Compound, Case, Method, Remark, Result
low-density a-InGaZnO4 model with ρ = 5.24 g·cm⁻³, "O atom (bonded to 1 In and 2 Ga; 2.97 Å from the defect) at an O vacancy holding two H (charge +2; as one H on metal and a hydroxyl; the missing O was bonded to 2 Ga and 1 Zn; nearest metals Ga at 1.7 Å, Ga at 1.9 Å, In at 4.0 Å, Ga at 4.0 Å and Zn at 4.2 Å)", LAK on r²SCAN geometries, such values missed their lab check; a learned potential made the glass, NQCC C_Q for ¹⁷O 4.39 MHz
amorphous Ga-Zn mixed oxide with a molar Ga-to-Zn ratio of 5:1, "O atom (bonded to 3 Ga; 2.94 Å from the defect) at interstitial H (charge +1; as a hydroxyl; nearest metals Ga at 2.4 Å, Zn at 2.4 Å, Ga at 2.6 Å, Ga at 3.1 Å and Ga at 3.2 Å)", LAK on r²SCAN geometries, such values missed their lab check; a learned potential made the glass, NQCC C_Q for ¹⁷O 5.20 MHz
amorphous In-Zn mixed oxide with a molar In-to-Zn ratio of 1:2, "O atom (bonded to 1 In and 3 Zn; 3.96 Å from the defect) at an O vacancy holding two H (charge +2; as one H on metal and a hydroxyl; the missing O was bonded to 2 In and 2 Zn; nearest metals Zn at 1.9 Å, In at 2.0 Å, In at 2.3 Å, Zn at 3.0 Å and Zn at 3.5 Å)", LAK on r²SCAN geometries, "such values missed their lab check; a learned potential made the glass; the sign means little, as η is near 1", NQCC C_Q for ¹⁷O -1.82 MHz
amorphous In-Ga mixed oxide with a molar In-to-Ga ratio of 3:1, "O atom (bonded to 2 In and 2 Ga at 1.91 to 2.42 Å), non-defective cell, melt-quench realization 3", r2SCAN, such values missed their lab check; a learned potential made the glass, NQCC C_Q for ¹⁷O -3.24 MHz; electric-field-gradient (EFG) asymmetry η 0.23
amorphous In-Ga-Zn oxide (In:Ga:Zn = 1:1:2), "O atom (bonded to 2 In and 2 Zn; 3.44 Å from the defect) at interstitial H (charge -1; as H on metal; nearest metals Zn at 1.6 Å, Zn at 1.9 Å, Zn at 2.6 Å, Ga at 2.8 Å and Zn at 3.2 Å)", HSE06 on r²SCAN geometries, "such values missed their lab check; a learned potential made the glass; usually not the lowest form at this charge; the sign means little, as η is near 1", NQCC C_Q for ¹⁷O -1.28 MHz
amorphous oxide with a metal composition of In:Ga:Zn = 4:1:1, "O atom (bonded to 3 In and 1 Zn; 3.30 Å from the defect) at interstitial H (charge -1; as H on metal; nearest metals In at 1.8 Å, In at 2.0 Å, In at 2.4 Å, In at 3.2 Å and In at 3.6 Å)", HSE06 on r²SCAN geometries, such values missed their lab check; a learned potential made the glass; the structure isn't a minimum in HSE06; usually not the lowest form at this charge; includes a lasting rearrangement of the glass, NQCC C_Q for ¹⁷O 2.99 MHz
amorphous oxide with a metal composition of In:Ga:Zn = 3:1:2, "O atom (bonded to 3 In and 1 Zn; 3.78 Å from the defect) at an O vacancy (charge 0; the missing O was bonded to 2 In, 1 Ga and 1 Zn; nearest metals In at 1.5 Å, In at 1.7 Å, Ga at 2.3 Å, Zn at 2.9 Å and Ga at 3.4 Å)", LAK on r²SCAN geometries, such values missed their lab check; a learned potential made the glass; includes a lasting rearrangement of the glass, NQCC C_Q for ¹⁷O -1.71 MHz
amorphous oxide with a metal composition of In:Ga:Zn = 5:1:3, "O atom (bonded to 2 In and 2 Zn; 3.25 Å from the defect) at an O vacancy (charge 0; the missing O was bonded to 3 In and 1 Zn; nearest metals Zn at 1.6 Å, In at 2.0 Å, In at 2.2 Å, In at 2.4 Å and In at 3.6 Å)", r2SCAN, such values missed their lab check; a learned potential made the glass; it may ionize in a larger cell, NQCC C_Q for ¹⁷O 2.69 MHz; electric-field-gradient (EFG) asymmetry η 0.87